BaZnGeSe4 (Ama2) was studied in r2SCAN, where its formation energy from the elements equals -1.12 eV/atom.